When the reaction AsH3 → AsH2* + H* (with the H going to the surface's O, opening one of the surface's Si-O bonds) on amorphous SiO<sub>2</sub> with 4.1×10¹⁴ OH/cm² (1.45 nm² supercell) is calculated with r²SCAN+rVV10 (remark: this method missed its lab check on barriers; one patch of a glass that a learned potential made; the slab has a lower form), the energy barrier with respect to the adsorbed state is 2.23 eV and the E<sub>TS</sub> relative to the separated reactants is 1.81 eV.

When the reaction Zn(CH3)2(g) → ZnCH3* + CH3* (dissociative adsorption) at the two atoms of one dimer (bare As and bare As) on clean GaAs(001)-β2(2×4) (top-dimer site, 2.55 nm² simulation cell) is calculated with RPBE//r²SCAN+rVV10 (remark: r2SCAN+rVV10 missed its lab check on barriers; a lower path may exist), the activation energy with respect to the adsorbed reactant is 1.39 eV, the E<sub>TS</sub> relative to separated reactants is 1.70 eV, the E<sub>a</sub>,rev is 1.44 eV and the overall energy barrier (largest rise from any state to a later one) is 1.70 eV.

When the reaction Cl* + H* → HCl(g) (recombinative desorption) with one atom from each of two neighbouring top atoms that aren't dimerised (SiH-Cl and SiH-H) on otherwise H-saturated Si(001)-2×1 with in-plane strain ε∥ = −1.5% (2.29 nm² surface cell) is calculated with HSE06-D3(BJ)//r²SCAN+rVV10 (remark: r2SCAN+rVV10 missed its lab check on barriers; a lower path may exist), the activation energy E<sub>a</sub> is 2.15 eV and the E<sub>a</sub>,rev (from adsorbed products) is 1.42 eV.

When the reaction O-H* + Hf(MeCp)2Me(OMe) → O-Hf(MeCp)2(OMe)* + CH4 (Hf(MeCp)2Me(OMe) = methoxo(methyl)bis(methylcyclopentadienyl)hafnium) on m-ZrO<sub>2</sub>(-111) hydroxylated with 4.5 bridging OH nm⁻² (1.33 nm² supercell) is calculated with ωB97M-V//r²SCAN+rVV10 (remark: r2SCAN+rVV10 missed its lab check on barriers; includes a rearrangement of the surface; other bonds change too), the energy barrier with respect to the adsorbed state is 0.87 eV.

When the reaction AsH3(g) → AsH2* + H* (dissociative adsorption) at the two atoms of one dimer (bare Si and bare Si) on clean Si(001)-(2×1) with a subsurface C atom under the reaction site (2.36 nm² surface cell) is calculated with rev-vdW-DF2//r²SCAN+rVV10 (remark: r2SCAN+rVV10 missed its lab check on barriers), the activation energy with respect to the adsorbed reactant is 0.47 eV, the E<sub>TS</sub> relative to separated reactants is -0.23 eV and the E<sub>a</sub>,rev is 2.22 eV.

When the reaction O-H* + Mo(NtBu)2(NMe2)2 → O-Mo(NtBu)2(NMe2)* + HNMe2 (Mo(NtBu)2(NMe2)2 = bis(tert-butylimido)bis(dimethylamido)molybdenum) at a full inhibitor layer of butylphosphonic acid (bound by BuPO3H2 + OH* → PC4H10O3* + H2O; 5.4 per nm²) on amorphous Al2O3 with 7.2 OH per nm² (1.11 nm² cell) is calculated with r²SCAN+rVV10 (remark: not checked against measurements; crowded by its periodic images; from a constrained structure, not a true saddle; one patch of a glass that a learned potential made; the reference layer relaxed to a lower form; the slab has a lower form), the energy barrier with respect to the adsorbed state is 17.90 eV.

When the etch step Cl2(g) → Cl (on 1 O) + Cl (on 3 Y) (Cl2 breaking its Cl-Cl bond) on pristine bixbyite Y<sub>2</sub>O<sub>3</sub>(111) (1.94 nm² surface cell) is calculated with r²SCAN+rVV10 (remark: not checked against measurements; no saddle was found; the barrier from the intact adsorbed state is unknown), the barrier height above the first point on the reaction path is 0.00 eV.

We ran RPBE//r²SCAN+rVV10 on the reaction SiHCl3(g) → SiHCl2* + Cl* (dissociative adsorption) at the two atoms of one dimer (bare Ge and bare Ge) on (001)-(2×1) surface of Si<sub>0.75</sub>Ge<sub>0.25</sub> strained to silicon (−1.0%), hydrogen-terminated away from the reaction site (2.36 nm² surface cell) (remark: r2SCAN+rVV10 missed its lab check on barriers; one random arrangement of the alloy) and found that its activation energy with respect to the adsorbed reactant is 0.55 eV, its E<sub>TS</sub> relative to separated reactants is 0.70 eV, its E<sub>a</sub>,rev is 1.36 eV and its overall energy barrier (largest rise from any state to a later one) is 0.70 eV.

We ran optB88-vdW//r²SCAN+rVV10 on the reaction C3H9Si* + H2 → C3H10Si + H* at a full inhibitor layer of chlorotrimethylsilane (bound by SiMe3Cl → SiC3H9* + Cl*; 2.0 per nm²) on Mo(110) (clean surface) (1.54 nm² supercell) (remark: r2SCAN+rVV10 missed its lab check on layers' densities and losses; a barrierless path may exist; the products lie above the transition state; the saddle covers only an earlier part of the step) and found that its energy barrier with respect to the adsorbed state is 0.21 eV and its E<sub>TS</sub> relative to the separated reactants is 0.11 eV.

When the reaction O-H* + Hf(NMe2)4 → O-Hf(NMe2)3* + HNMe2 (first ligand exchange) on hydroxylated HfO<sub>2</sub> (monoclinic) (-111), 2.3 terminal + 2.3 bridging OH/nm^2 (1.31 nm² surface cell) is calculated with rev-vdW-DF2//r²SCAN+rVV10 (remark: r2SCAN+rVV10 missed its lab check on barriers), the activation energy with respect to the adsorbed reactant is 0.03 eV, the E<sub>TS</sub> relative to separated reactants is -2.37 eV and the E<sub>a</sub>,rev (from adsorbed products) is 0.34 eV.

We ran RPBE//r²SCAN+rVV10 on the reaction SiH3CH3(g) → SiH2CH3* + H* (dissociative adsorption; SiH2CH3 goes to the Ge atom and H to the Si atom) at two neighbouring rebonded atoms at a step's foot (bare Si and bare Ge) on otherwise H-covered Si(001)-(2×1) with SB steps (rebonded) (4.73 nm² surface cell) (remark: r2SCAN+rVV10 missed its lab check on barriers) and found that its activation energy with respect to the adsorbed reactant is 0.10 eV, its E<sub>TS</sub> relative to separated reactants is 0.04 eV and its E<sub>a</sub>,rev is 1.82 eV.

We ran RPBE//r²SCAN+rVV10 on the etch step *WO2Cl + *Cl → WO2Cl2(g) (the W is an adatom, and takes Cl from the terrace) on W(110) with a terrace Cl density of 0.9 per nm² (1.13 nm² surface cell) (remark: not checked against measurements; a higher saddle may lie on the way) and found that its activation barrier from an intermediate is 0.99 eV, its energy barrier of the back reaction from an intermediate is 0.14 eV and its overall barrier height with desorption, max(E<sub>j</sub> − E<sub>i</sub>) for state j after state i is 3.17 eV.

When the reaction CH3O3S* + H2O → MeSO3H + OH* at a full inhibitor layer of methanesulfonic acid (bound by MeSO3H + NH2* → CH3SO3* + NH3; 3.4 per nm²) on non-crystalline Si<sub>3</sub>N<sub>4</sub> with 4.3 surface NH<sub>2</sub> and 4.3 surface NH per square nanometer (1.16 nm² supercell) is calculated with optB88-vdW//r²SCAN+rVV10 (remark: r2SCAN+rVV10 missed its lab check on layers' densities and losses; its edge-sharing tetrahedra may be unusually reactive; one patch of a glass that a learned potential made; the slab has a lower form), the energy barrier with respect to the adsorbed state is 1.70 eV, the E<sub>TS</sub> relative to the separated reactants is 1.09 eV, the energy change of reaction from isolated reactants to adsorbed products is -0.51 eV, the reaction energy between isolated reactants and isolated products is 0.84 eV, the ΔE<sub>r</sub> for non-interacting reactants going to non-interacting products, with the surface annealed is 0.68 eV and the byproduct desorption energy, E<sub>des</sub> is 1.36 eV.

When the reaction Al-O + H2O → Al-OH + H-O of one molecule with one Al-O bond in MgAl<sub>2</sub>O<sub>4</sub> glass (for one 1.83 Å Al–O bond chosen for its low-energy transition state, attacked Al coordinated by 4 O, leaving O by 3 Al, Al–O–Al angles 112° and 131° to that bond) is calculated with rev-vdW-DF2 on r²SCAN+rVV10 geometries (remark: barely checked against measurements; a learned potential made the glass; other bonds change too; probably about 0.2 eV too low, to judge by coupled cluster on molecules; the search is unsure in glasses with a metal), the barrier to reaction from the molecule's energetically most favourable state beside the bond is 0.17 eV.

When the reaction BuPO3H2 → C4H10O3P* + H* (by C-H scission; BuPO3H2 = butylphosphonic acid) on Cu(111) (clean surface) (1.48 nm² supercell) is calculated with rev-vdW-DF2//r²SCAN+rVV10 (remark: r2SCAN+rVV10 missed its lab check on barriers), the energy barrier with respect to the adsorbed state is 1.62 eV and the E<sub>TS</sub> relative to the separated reactants is 0.59 eV.

We ran HSE06-D3(BJ)//r²SCAN+rVV10 on the reaction Be (adatom) + Al (top layer) → Be (top layer) + Al (adatom) (an adatom's exchange into the top layer) on clean AlN(11-20) (1.07 nm² cell) (remark: not checked against measurements) and found that its activation energy E<sub>a</sub> is 1.16 eV and its E<sub>a</sub>,rev is 1.66 eV.